Relaxed structures from a DFT study of these cases:
- P on Si's site with added H near the interface of SiO2 on the polar faces of 4H-SiC
- P on Si's site near the interface of SiO2 on the polar faces of 4H-SiC

They can include metastable forms and reference structures, such as a clean host or a free molecule. Learned potentials proposed many of the starting structures, and made any amorphous part.

A periodic cell (C91H8O63PSi119, charge +1), relaxed in r2SCAN:
282
Lattice="11.0972 0 0 -0.4268 11.089 0 -0.8096 0.6209 25.9901" pbc="T T T"
C 4.059 4.633 0.501
C 4.93 1.632 0.644
C 3.17 7.624 0.623
C 7.959 1.039 0.732
C 0.97 5.3 0.72
C 6.156 6.862 0.696
C 8.275 9.026 0.697
C 10.849 0.111 0.758
C 1.884 2.38 0.753
C 10.011 3.049 0.78
C 7.03 3.887 0.773
C 9.182 6.065 0.808
C 0.182 8.288 0.798
C 5.302 9.814 0.78
C 2.316 10.558 0.754
Si 3.624 2.897 1.224
Si 2.752 5.852 1.16
Si 6.593 2.172 1.34
Si 5.735 5.128 1.283
Si 7.851 7.32 1.34
Si 4.876 8.083 1.324
Si 1.895 8.816 1.334
Si 7.032 10.319 1.261
Si 1.457 0.659 1.369
Si 0.603 3.577 1.371
Si 8.736 4.315 1.378
Si -0.226 6.584 1.424
Si 9.981 9.499 1.366
Si 4.031 11.041 1.354
Si 9.632 1.363 1.486
C 2.748 5.842 3.124
C 6.594 2.149 3.234
C 3.618 2.896 3.159
C 5.725 5.11 3.191
C 7.874 7.317 3.229
C 4.878 8.07 3.216
C 1.904 8.802 3.23
C 7.033 10.309 3.191
C 4.034 11.034 3.239
C 1.467 0.667 3.255
C 9.6 1.388 3.328
C 0.618 3.607 3.256
C 8.734 4.356 3.257
C -0.223 6.571 3.283
C 9.999 9.521 3.254
Si 3.184 1.177 3.848
Si 5.307 3.384 3.833
Si 2.34 4.123 3.812
Si 7.434 5.593 3.839
Si 4.446 6.339 3.815
Si 1.494 7.07 3.844
Si 6.592 8.568 3.83
Si 6.17 0.427 3.854
Si 0.209 1.894 3.911
Si 8.297 2.633 3.882
Si 10.445 4.842 3.876
Si 9.581 7.805 3.872
Si 3.606 9.305 3.858
Si 0.619 10.026 3.87
Si 8.725 10.751 3.889
C 5.311 3.379 5.741
C 2.341 4.123 5.731
C 7.437 5.595 5.74
C 4.449 6.341 5.727
C 6.594 8.559 5.745
C 6.171 0.415 5.754
C 3.184 1.171 5.757
C 0.201 1.897 5.791
C 8.297 2.639 5.777
C 10.442 4.848 5.764
C 1.484 7.071 5.755
C 9.583 7.81 5.764
C 3.607 9.3 5.76
C 0.622 10.029 5.771
C 8.724 10.757 5.777
Si 8.728 4.371 6.35
Si -0.229 6.576 6.349
Si 7.871 7.319 6.342
Si 1.483 0.668 6.398
Si 9.58 1.398 6.381
Si 6.584 2.138 6.373
Si 3.611 2.89 6.381
Si 0.642 3.625 6.372
Si 5.722 5.108 6.352
Si 2.758 5.84 6.377
Si 4.883 8.063 6.367
Si 1.906 8.798 6.384
Si 10.011 9.538 6.39
Si 7.017 10.277 6.391
Si 4.037 11.024 6.386
C 5.718 5.112 8.243
C 1.479 0.671 8.291
C 9.573 1.407 8.258
C 6.59 2.133 8.26
C 3.613 2.886 8.285
C 0.645 3.629 8.257
C 8.742 4.421 8.261
C 2.743 5.846 8.28
C -0.275 6.57 8.262
C 7.906 7.292 8.254
C 4.897 8.06 8.267
C 1.901 8.788 8.279
C 10.011 9.544 8.28
C 7.019 10.27 8.287
C 4.037 11.019 8.287
Si 6.973 3.866 8.85
P 9.16 6.114 8.831
Si 7.876 0.918 8.922
Si 4.882 1.653 8.944
Si 1.914 2.398 8.929
Si 10.055 3.109 8.864
Si 4.022 4.607 8.924
Si 1.051 5.333 8.924
Si 6.154 6.818 8.902
Si 3.189 7.564 8.923
Si 0.191 8.319 8.913
Si 8.31 9.058 8.916
Si 5.31 9.783 8.928
Si 2.33 10.523 8.921
Si -0.662 11.278 8.913
C 9.157 6.109 10.619
C 10.052 3.093 10.718
C 6.979 3.847 10.694
C 7.877 0.923 10.83
C 1.906 2.411 10.835
C 4.035 4.61 10.83
C 1.05 5.341 10.825
C 6.163 6.828 10.79
C 3.191 7.568 10.827
C 0.19 8.297 10.795
C 8.297 9.046 10.802
C 5.308 9.784 10.831
C 2.325 10.525 10.808
C -0.669 11.276 10.803
C 4.877 1.651 10.872
Si 8.724 4.333 11.107
Si 1.472 0.677 11.422
Si 5.765 5.092 11.407
Si -0.244 6.566 11.401
Si 7.867 7.31 11.393
Si 1.898 8.803 11.432
Si 10.014 9.549 11.412
Si 9.586 1.421 11.467
Si 6.6 2.159 11.464
Si 3.599 2.901 11.514
Si 0.605 3.62 11.474
Si 2.766 5.845 11.47
Si 4.896 8.064 11.477
Si 7.016 10.282 11.453
Si 4.019 10.999 11.491
C 8.74 4.359 12.826
C 1.475 0.68 13.275
C 5.813 5.083 13.28
C -0.294 6.537 13.292
C 7.904 7.271 13.28
C 1.875 8.799 13.303
C 10.015 9.564 13.275
C 7.02 10.282 13.336
C 9.583 1.457 13.44
C 6.619 2.181 13.391
C 0.563 3.629 13.419
C 2.78 5.861 13.371
C 4.918 8.056 13.414
C 4.018 10.982 13.409
C 3.581 2.923 13.473
Si 7.632 5.443 13.81
Si 8.354 2.887 13.887
Si 10.195 4.797 13.862
Si 4.552 6.301 13.941
Si 1.417 7.076 13.906
Si 9.595 7.822 13.857
Si 0.617 10.05 13.903
Si 8.726 10.781 13.947
Si 6.167 0.43 13.98
Si 3.162 1.148 13.978
Si 0.226 1.875 14.01
Si 5.346 3.414 13.98
Si 6.66 8.53 13.973
Si 3.554 9.218 14.049
Si 2.245 4.197 14.061
C 8.717 4.414 15.152
H 1.231 7.14 15.351
O 9.537 7.946 15.485
O 0.668 10.218 15.546
O 6.053 0.434 15.591
O 2.957 1.028 15.606
O 5.514 3.629 15.607
O 4.794 6.165 15.566
O 6.992 8.556 15.6
O 8.732 10.518 15.575
O 0.432 1.665 15.666
O 1.985 4.481 15.672
O 3.321 8.939 15.66
Si 8.487 9.007 16.148
Si 1.532 0.549 16.243
H 8.695 4.448 16.238
Si 5.184 4.916 16.541
H 10.403 1.762 17.122
Si 2.391 5.132 17.115
O 2.434 6.749 17.094
Si 3.075 8.244 17.127
Si 6.22 0.744 17.159
O 7.447 1.782 17.314
O 3.874 4.568 17.417
O 6.275 5.285 17.666
O 8.756 8.956 17.712
O 4.882 1.447 17.756
O 4.541 8.174 17.79
O 1.224 11.508 17.84
O 6.083 10.397 17.865
O 10.007 1.517 17.969
O 2.087 9.108 18.072
O 1.494 4.578 18.338
Si 8.598 2.152 18.392
O 8.723 3.775 18.51
Si 5.577 9.062 18.643
O 8.951 6.48 18.698
Si 8.39 7.982 18.95
O 6.778 8.06 19.049
Si 1.475 10.325 18.953
Si 4.556 2.212 19.155
O 2.993 2.601 19.283
Si 5.887 5.036 19.266
O 5.493 3.479 19.411
Si 8.707 5.074 19.484
O 0.056 10.017 19.649
Si 1.881 3.698 19.663
H 4.834 5.929 19.738
O 8.14 1.457 19.781
O 4.848 9.553 19.983
O 7.234 5.227 20.142
O 0.528 2.987 20.205
O 2.501 10.666 20.18
O 4.966 1.161 20.303
O 9.045 8.585 20.283
O 9.809 4.867 20.639
Si 4.055 10.761 20.68
Si 10.085 9.696 20.82
O 2.432 4.652 20.883
Si 8.66 1.169 21.28
Si -0.517 3.6 21.297
O 9.244 10.989 21.309
O 9.515 2.478 21.73
O 1.051 6.705 21.753
O -0.231 9.036 22.079
O 7.346 0.931 22.218
Si 1.647 5.253 22.175
O 4.517 10.66 22.231
O 0.405 4.223 22.5
Si 0.193 7.644 22.754
Si 5.619 11.52 23.069
O 9.964 6.801 23.199
O 2.528 5.518 23.51
O 5.217 1.567 23.835
O 8.827 4.464 24.099
O 1.137 7.919 24.05
O 4.107 3.701 24.224
O 9.766 2.035 24.315
O 5.082 5.988 24.312
O 3.935 8.18 24.267
O 6.68 8.243 24.277
O 2.391 10.118 24.333
O 8.708 10.375 24.331
O 6.156 10.652 24.312
O -0.002 11.235 24.331
O 2.616 1.587 24.368
Si 9.59 5.88 24.464
Si 3.677 5.178 24.6
Si 4.072 2.204 24.746
Si 5.321 7.512 24.813
Si 2.44 8.561 24.759
Si 7.315 9.669 24.83
Si 1.498 11.319 24.897
Si 9.631 11.627 24.879
Si 8.795 3.123 25.038
O 7.444 2.139 25.325
O -0.094 5.659 25.282
O 8.554 6.77 25.352
H 0.994 3.012 25.647
H 6.251 4.495 25.668
H -0.645 8.862 25.692
H 4.461 10.446 25.677

A periodic cell (C91H8O63PSi119, charge +2, net moment 1 μB), relaxed in r2SCAN:
282
Lattice="11.0972 0 0 -0.4268 11.089 0 -0.8096 0.6209 25.9901" pbc="T T T"
C 4.054 4.633 0.497
C 4.929 1.632 0.641
C 3.171 7.625 0.617
C 7.961 1.039 0.72
C 1.883 2.381 0.748
C 0.961 5.29 0.701
C 6.161 6.859 0.691
C 8.279 9.026 0.691
C 2.317 10.56 0.748
C 10.851 0.11 0.751
C 10.008 3.044 0.771
C 7.025 3.884 0.767
C 9.19 6.054 0.784
C 0.187 8.289 0.791
C 5.302 9.814 0.773
Si 3.622 2.899 1.225
Si 2.755 5.862 1.163
Si 6.586 2.171 1.34
Si 5.73 5.13 1.284
Si 7.847 7.334 1.344
Si 4.876 8.087 1.324
Si 1.9 8.824 1.334
Si 7.028 10.322 1.259
Si 1.456 0.66 1.368
Si 0.595 3.57 1.375
Si 8.73 4.307 1.377
Si -0.224 6.602 1.432
Si 9.98 9.505 1.367
Si 4.029 11.043 1.353
Si 9.63 1.361 1.486
C 2.745 5.842 3.12
C 6.595 2.147 3.23
C 3.618 2.895 3.156
C 5.725 5.108 3.187
C 7.879 7.315 3.224
C 4.879 8.069 3.212
C 1.905 8.803 3.227
C 7.035 10.307 3.185
C 4.035 11.032 3.235
C 1.468 0.667 3.251
C 9.6 1.387 3.324
C 0.617 3.607 3.253
C 8.733 4.355 3.251
C -0.223 6.57 3.278
C 10.001 9.52 3.251
Si 5.306 3.384 3.835
Si 2.339 4.123 3.814
Si 7.433 5.591 3.842
Si 4.445 6.34 3.818
Si 1.496 7.074 3.849
Si 6.59 8.57 3.832
Si 6.168 0.426 3.857
Si 3.183 1.177 3.85
Si 0.209 1.893 3.913
Si 8.296 2.632 3.884
Si 10.443 4.84 3.878
Si 9.58 7.809 3.879
Si 3.606 9.307 3.862
Si 0.62 10.028 3.874
Si 8.724 10.752 3.892
C 5.312 3.378 5.738
C 2.341 4.123 5.728
C 7.438 5.594 5.737
C 4.449 6.34 5.724
C 6.595 8.558 5.742
C 6.172 0.414 5.752
C 3.185 1.17 5.755
C 0.201 1.896 5.789
C 8.298 2.638 5.774
C 10.442 4.848 5.761
C 1.484 7.07 5.753
C 9.584 7.809 5.763
C 3.608 9.299 5.758
C 0.622 10.029 5.77
C 8.724 10.757 5.775
Si 7.871 7.318 6.346
Si 1.484 0.668 6.402
Si 9.581 1.398 6.384
Si 6.585 2.136 6.376
Si 3.612 2.888 6.384
Si 0.642 3.624 6.376
Si 8.728 4.37 6.353
Si 5.722 5.106 6.355
Si 2.758 5.839 6.38
Si -0.228 6.575 6.354
Si 4.884 8.062 6.371
Si 1.906 8.797 6.389
Si 10.013 9.537 6.394
Si 7.018 10.276 6.395
Si 4.037 11.024 6.39
C 5.718 5.112 8.241
C 1.48 0.671 8.291
C 9.573 1.407 8.257
C 6.591 2.132 8.259
C 3.614 2.886 8.284
C 0.645 3.629 8.257
C 8.743 4.42 8.26
C 2.743 5.846 8.279
C -0.274 6.569 8.262
C 7.907 7.292 8.254
C 4.898 8.059 8.266
C 1.902 8.787 8.279
C 10.012 9.543 8.279
C 7.019 10.269 8.286
C 4.037 11.018 8.287
P 9.161 6.114 8.834
Si 7.877 0.917 8.926
Si 4.883 1.652 8.948
Si 1.914 2.398 8.933
Si 10.056 3.108 8.867
Si 6.974 3.865 8.852
Si 4.023 4.606 8.927
Si 1.052 5.332 8.928
Si 6.155 6.817 8.905
Si 3.19 7.563 8.927
Si 0.192 8.318 8.916
Si 8.311 9.057 8.919
Si 5.31 9.782 8.931
Si 2.331 10.523 8.924
Si -0.661 11.277 8.917
C 9.158 6.109 10.619
C 10.053 3.092 10.719
C 6.979 3.847 10.693
C 7.878 0.923 10.83
C 1.907 2.411 10.835
C 4.036 4.61 10.829
C 1.051 5.341 10.825
C 6.163 6.828 10.79
C 3.192 7.568 10.827
C 0.19 8.297 10.795
C 8.298 9.045 10.802
C 5.309 9.784 10.83
C 2.325 10.524 10.807
C -0.668 11.276 10.803
C 4.878 1.651 10.872
Si 8.723 4.334 11.109
Si 1.472 0.677 11.425
Si 5.765 5.092 11.41
Si -0.244 6.566 11.405
Si 7.867 7.31 11.397
Si 1.898 8.803 11.436
Si 10.014 9.549 11.416
Si 9.585 1.422 11.472
Si 6.6 2.159 11.468
Si 3.599 2.902 11.518
Si 0.605 3.62 11.479
Si 2.766 5.846 11.474
Si 4.896 8.064 11.482
Si 7.016 10.283 11.457
Si 4.019 10.999 11.495
C 8.742 4.357 12.828
C 1.477 0.68 13.275
C 5.815 5.082 13.281
C -0.293 6.537 13.293
C 7.905 7.27 13.281
C 1.876 8.798 13.303
C 10.016 9.563 13.276
C 7.02 10.282 13.337
C 9.584 1.457 13.44
C 6.62 2.18 13.392
C 0.564 3.628 13.419
C 2.781 5.86 13.372
C 4.919 8.055 13.415
C 4.019 10.981 13.409
C 3.583 2.923 13.473
Si 7.633 5.443 13.814
Si 8.354 2.887 13.891
Si 10.195 4.798 13.867
Si 4.553 6.301 13.946
Si 1.417 7.076 13.911
Si 9.595 7.822 13.862
Si 0.618 10.05 13.907
Si 6.166 0.43 13.984
Si 3.163 1.149 13.981
Si 0.226 1.876 14.014
Si 5.346 3.415 13.985
Si 6.661 8.53 13.977
Si 8.726 10.781 13.951
Si 2.245 4.197 14.066
Si 3.554 9.217 14.054
C 8.717 4.414 15.154
H 1.232 7.14 15.354
O 9.537 7.946 15.488
O 0.669 10.219 15.547
O 6.05 0.433 15.593
O 2.958 1.028 15.607
O 5.515 3.629 15.609
O 4.795 6.164 15.568
O 6.994 8.557 15.601
O 8.733 10.519 15.577
O 0.433 1.666 15.667
O 1.982 4.481 15.674
O 3.32 8.935 15.661
Si 1.533 0.55 16.246
H 8.695 4.449 16.241
Si 8.488 9.008 16.153
Si 5.183 4.915 16.547
H 10.414 1.774 17.137
Si 2.389 5.13 17.119
O 2.432 6.747 17.095
Si 3.073 8.241 17.131
Si 6.222 0.743 17.161
O 7.453 1.777 17.308
O 3.871 4.564 17.418
O 6.273 5.284 17.671
O 8.757 8.959 17.715
O 4.887 1.451 17.759
O 4.539 8.171 17.792
O 1.225 11.511 17.841
O 6.081 10.395 17.865
O 10.012 1.522 17.979
O 2.083 9.108 18.071
O 1.491 4.573 18.342
Si 8.599 2.155 18.389
O 8.719 3.778 18.505
Si 5.577 9.059 18.644
O 8.953 6.482 18.696
Si 8.389 7.983 18.951
O 6.777 8.058 19.05
Si 1.473 10.326 18.952
Si 4.558 2.212 19.16
O 2.994 2.597 19.287
Si 5.886 5.038 19.272
O 5.491 3.482 19.422
Si 8.705 5.076 19.479
O 0.053 10.021 19.646
Si 1.881 3.692 19.664
H 4.834 5.933 19.744
O 8.136 1.463 19.78
O 4.848 9.55 19.985
O 7.236 5.23 20.145
O 0.531 2.982 20.213
O 2.498 10.664 20.181
O 4.967 1.159 20.308
O 9.043 8.585 20.287
O 9.809 4.867 20.635
Si 4.052 10.759 20.675
Si 10.081 9.702 20.813
O 2.43 4.647 20.886
Si 8.657 1.173 21.275
Si -0.521 3.599 21.293
O 9.241 10.993 21.311
O 9.51 2.481 21.736
O 1.055 6.709 21.75
O -0.232 9.046 22.078
O 7.347 0.932 22.222
Si 1.641 5.252 22.169
O 4.511 10.656 22.231
O 0.394 4.232 22.504
Si 0.195 7.654 22.74
Si 5.616 11.515 23.059
O 9.962 6.808 23.189
O 2.517 5.516 23.514
O 5.22 1.558 23.844
O 1.135 7.924 24.046
O 8.82 4.465 24.097
O 4.114 3.701 24.224
O 9.763 2.031 24.313
O 5.082 5.986 24.311
O 3.94 8.183 24.264
O 6.694 8.23 24.282
O 2.399 10.122 24.332
O 8.711 10.369 24.329
O 6.153 10.641 24.305
O 0 11.231 24.327
O 2.611 1.594 24.366
Si 9.586 5.878 24.436
Si 3.675 5.177 24.589
Si 4.071 2.203 24.737
Si 2.442 8.563 24.745
Si 5.323 7.511 24.803
Si 7.316 9.668 24.818
Si 1.5 11.321 24.887
Si 9.633 11.622 24.868
Si 8.792 3.118 25.028
O 7.439 2.135 25.323
O -0.106 5.693 25.285
O 8.567 6.771 25.356
H 0.992 3.015 25.642
H 6.245 4.489 25.661
H -0.64 8.862 25.685
H 4.462 10.446 25.67

A periodic cell (C91H8O63PSi119, net moment 1 μB), relaxed in r2SCAN:
282
Lattice="11.0972 0 0 -0.4268 11.089 0 -0.8096 0.6209 25.9901" pbc="T T T"
C 4.061 4.632 0.498
C 4.933 1.631 0.643
C 3.172 7.623 0.623
C 7.961 1.039 0.731
C 1.887 2.379 0.75
C 0.973 5.298 0.721
C 6.158 6.86 0.692
C 8.277 9.025 0.694
C 10.851 0.109 0.755
C 10.014 3.049 0.777
C 7.031 3.887 0.773
C 9.183 6.064 0.808
C 0.184 8.287 0.798
C 5.305 9.812 0.779
C 2.318 10.557 0.754
Si 3.626 2.896 1.225
Si 2.756 5.851 1.164
Si 6.596 2.171 1.345
Si 5.736 5.128 1.288
Si 7.853 7.319 1.342
Si 4.879 8.082 1.33
Si 1.897 8.815 1.339
Si 7.035 10.318 1.267
Si 1.458 0.66 1.371
Si 0.606 3.575 1.375
Si 8.738 4.314 1.382
Si -0.225 6.582 1.428
Si 9.982 9.498 1.369
Si 4.034 11.039 1.358
Si 9.635 1.361 1.488
C 2.75 5.839 3.123
C 6.595 2.146 3.233
C 3.62 2.894 3.155
C 5.726 5.108 3.189
C 7.875 7.315 3.226
C 4.88 8.067 3.217
C 1.906 8.799 3.23
C 7.035 10.305 3.192
C 4.035 11.031 3.239
C 1.469 0.664 3.253
C 9.602 1.385 3.325
C 0.62 3.604 3.256
C 8.736 4.352 3.257
C -0.223 6.567 3.283
C 10 9.519 3.252
Si 5.309 3.381 3.838
Si 2.342 4.12 3.815
Si 7.436 5.59 3.844
Si 4.447 6.336 3.82
Si 1.495 7.065 3.849
Si 6.594 8.563 3.836
Si 6.172 0.423 3.858
Si 3.185 1.173 3.852
Si 0.211 1.89 3.913
Si 8.299 2.629 3.887
Si 10.447 4.838 3.882
Si 9.581 7.801 3.878
Si 3.607 9.301 3.863
Si 0.62 10.022 3.875
Si 8.727 10.747 3.894
C 5.311 3.371 5.74
C 2.344 4.114 5.73
C 7.439 5.589 5.74
C 4.452 6.332 5.729
C 6.597 8.549 5.748
C 6.173 0.409 5.754
C 3.185 1.163 5.756
C 0.203 1.887 5.791
C 8.301 2.629 5.775
C 10.443 4.84 5.766
C 1.487 7.061 5.753
C 9.582 7.802 5.765
C 3.608 9.291 5.76
C 0.622 10.022 5.771
C 8.726 10.748 5.779
Si 7.875 7.309 6.349
Si 1.486 0.659 6.401
Si 9.582 1.391 6.383
Si 6.586 2.136 6.378
Si 3.614 2.882 6.383
Si 0.644 3.618 6.375
Si 8.723 4.366 6.358
Si 5.729 5.098 6.358
Si 2.759 5.833 6.378
Si -0.229 6.573 6.358
Si 4.885 8.057 6.371
Si 1.903 8.791 6.389
Si 10.016 9.525 6.395
Si 7.017 10.27 6.394
Si 4.036 11.018 6.389
C 5.718 5.114 8.247
C 1.478 0.669 8.295
C 9.574 1.406 8.258
C 6.592 2.131 8.263
C 3.615 2.886 8.289
C 0.648 3.625 8.256
C 8.747 4.415 8.267
C 2.744 5.842 8.279
C -0.27 6.566 8.265
C 7.903 7.291 8.261
C 4.894 8.06 8.267
C 1.902 8.784 8.283
C 10.009 9.542 8.285
C 7.018 10.268 8.287
C 4.035 11.02 8.289
Si 6.978 3.866 8.837
P 9.171 6.104 8.822
Si 7.877 0.917 8.919
Si 4.886 1.652 8.94
Si 1.912 2.399 8.927
Si 10.055 3.114 8.862
Si 4.024 4.612 8.923
Si 1.047 5.333 8.92
Si 6.15 6.822 8.903
Si 3.189 7.561 8.92
Si 0.192 8.314 8.903
Si 8.305 9.059 8.917
Si 5.309 9.783 8.921
Si 2.331 10.52 8.915
Si -0.666 11.277 8.913
C 9.155 6.116 10.618
C 10.051 3.098 10.719
C 6.977 3.854 10.689
C 7.876 0.928 10.831
C 1.905 2.415 10.837
C 4.034 4.616 10.833
C 1.049 5.346 10.825
C 6.161 6.834 10.794
C 3.189 7.573 10.829
C 0.188 8.303 10.793
C 8.295 9.052 10.806
C 5.307 9.789 10.83
C 2.323 10.53 10.808
C -0.67 11.28 10.807
C 4.876 1.656 10.873
Si 8.724 4.34 11.101
Si 1.47 0.681 11.42
Si 5.764 5.096 11.403
Si -0.247 6.57 11.394
Si 7.867 7.315 11.391
Si 1.896 8.807 11.426
Si 10.012 9.553 11.409
Si 7.014 10.288 11.449
Si 9.585 1.426 11.462
Si 6.599 2.166 11.456
Si 3.598 2.906 11.51
Si 0.603 3.625 11.47
Si 2.764 5.85 11.466
Si 4.894 8.068 11.473
Si 4.018 11.003 11.485
C 8.737 4.361 12.824
C 1.474 0.683 13.278
C 5.811 5.085 13.282
C -0.296 6.54 13.291
C 7.901 7.274 13.284
C 1.873 8.802 13.303
C 10.014 9.566 13.278
C 7.018 10.285 13.338
C 9.581 1.461 13.442
C 6.617 2.184 13.391
C 0.562 3.631 13.422
C 2.778 5.863 13.373
C 4.916 8.059 13.416
C 4.016 10.985 13.409
C 3.579 2.925 13.476
Si 7.63 5.446 13.808
Si 8.352 2.89 13.884
Si 10.193 4.8 13.857
Si 4.55 6.304 13.938
Si 1.414 7.078 13.902
Si 9.593 7.824 13.855
Si 0.616 10.051 13.901
Si 8.725 10.785 13.944
Si 6.165 0.434 13.973
Si 3.161 1.151 13.976
Si 0.223 1.879 14.008
Si 5.344 3.417 13.977
Si 6.658 8.533 13.971
Si 3.553 9.222 14.043
Si 2.244 4.199 14.058
C 8.716 4.415 15.15
H 1.23 7.143 15.347
O 9.535 7.947 15.487
O 0.667 10.217 15.548
O 6.052 0.439 15.589
O 2.957 1.03 15.608
O 5.509 3.629 15.61
O 4.789 6.168 15.567
O 6.989 8.561 15.603
O 8.73 10.523 15.576
O 0.428 1.665 15.67
O 1.988 4.481 15.675
O 3.321 8.945 15.66
Si 8.485 9.01 16.143
Si 1.53 0.55 16.238
H 8.696 4.45 16.236
Si 5.183 4.919 16.536
H 10.396 1.753 17.108
Si 2.393 5.135 17.111
O 2.433 6.752 17.098
Si 3.075 8.247 17.121
Si 6.218 0.747 17.153
O 7.442 1.786 17.317
O 3.875 4.575 17.423
O 6.274 5.288 17.664
O 8.753 8.959 17.71
O 4.879 1.448 17.756
O 4.539 8.175 17.79
O 1.223 11.509 17.838
O 6.081 10.401 17.864
O 10.006 1.523 17.964
O 2.089 9.109 18.074
O 1.494 4.584 18.338
Si 8.597 2.154 18.39
O 8.72 3.776 18.515
Si 5.575 9.065 18.639
O 8.948 6.482 18.699
Si 8.388 7.987 18.946
O 6.775 8.064 19.05
Si 1.475 10.328 18.95
Si 4.553 2.214 19.153
O 2.991 2.605 19.282
Si 5.884 5.039 19.261
O 5.492 3.482 19.411
Si 8.703 5.077 19.485
O 0.057 10.018 19.649
Si 1.88 3.704 19.661
H 4.832 5.931 19.738
O 8.143 1.456 19.779
O 4.845 9.557 19.978
O 7.23 5.23 20.141
O 0.526 2.994 20.201
O 2.5 10.67 20.179
O 4.962 1.166 20.304
O 9.044 8.587 20.28
O 9.805 4.87 20.641
Si 4.054 10.765 20.679
Si 10.087 9.695 20.82
O 2.433 4.654 20.883
Si 8.66 1.169 21.28
Si -0.518 3.603 21.297
O 9.246 10.99 21.306
O 9.516 2.479 21.725
O 1.051 6.704 21.752
O -0.231 9.032 22.075
O 7.345 0.932 22.213
Si 1.65 5.253 22.179
O 4.52 10.66 22.227
O 0.408 4.222 22.498
Si 0.194 7.642 22.758
Si 5.619 11.521 23.072
O 9.965 6.799 23.199
O 2.531 5.516 23.509
O 5.215 1.568 23.83
O 1.143 7.921 24.046
O 8.836 4.46 24.093
O 4.107 3.7 24.217
O 9.765 2.03 24.311
O 5.082 5.989 24.305
O 3.937 8.181 24.263
O 6.678 8.245 24.271
O 2.39 10.117 24.33
O 8.708 10.375 24.324
O 6.16 10.652 24.308
O 0 11.234 24.327
O 2.618 1.585 24.364
Si 9.591 5.877 24.468
Si 3.68 5.176 24.605
Si 4.072 2.205 24.75
Si 5.322 7.512 24.815
Si 2.444 8.562 24.765
Si 7.317 9.669 24.832
Si 1.499 11.318 24.902
Si 9.633 11.624 24.882
Si 8.798 3.121 25.04
O 7.444 2.142 25.32
O -0.091 5.665 25.28
O 8.549 6.763 25.349
H 0.995 3.011 25.645
H 6.253 4.494 25.669
H -0.644 8.861 25.693
H 4.463 10.444 25.677
